Calculated properties

Within SevenNet-l3i5 (machine-learned potential), Li4ZrS4 (space group #121) (remark: without LO-TO splitting) is found to have a highest zone-center phonon frequency of 443 cm-1.
Pb2CdSnTe4 (space group #160) (+2% uniaxial deformation along [0001]) was studied in HSE, where its calculated band gap equals 0.57 eV.
Within optB88-vdW, Sr4N2HI (space group R-3m) is found to have a volume of 23.6 Å³/atom.
AsSeCl (space group #12) was studied in PET-MAD-S 1.6+D3(BJ) (machine-learned potential), where its shear modulus (Hill average) equals 8.14 GPa, its Young's modulus (Hill average) equals 21.64 GPa and its Poisson's ratio (Hill average) equals 0.329.
Within GGA-PBEsol, Ba2LuPO6 (space group Fm-3m) is found to have a volume of 12.4 Å³/atom.
Within PET-OMAD-S (machine-learned potential), Cd3ZnSe2Te2 (space group #38) is found to have a volume of 29.6 Å³/atom.
PtHgS2 (space group #156) was studied in WC, where its calculated band gap equals 0.65 eV.
Nd3PbN (space group #221) was studied in HSE (remark: doubtful: the cells may be in different spin or electronic states, so their differences needn't come from the stated change), where its volume equals 26.8 Å³/atom.
Hf2Au3Cu (space group P4mm) was studied in r²SCAN+D3(BJ), where its density of states within about 0.2 eV of the Fermi level equals 0.472 states/eV per atom.
Within r²SCAN, LiCuGa2Se2S2 (space group #5) (biaxially strained by +2.4% in the (010) plane) is found to have a volume of 21.1 Å³/atom.
Within DFT-LDA, BaSrCuO2Se (space group #139) is found to have a density of states within about 0.4 eV of the Fermi level of 0.369 states/eV per atom.
K3GeSe3 (space group #12) was studied in GGA-PBEsol, where its volume equals 30.8 Å³/atom.